First-principles data

Within DFT (r2SCAN), orthorhombic InO8SbSn2 (Immm) is found to have a calculated minimum direct band gap of 1.42 eV.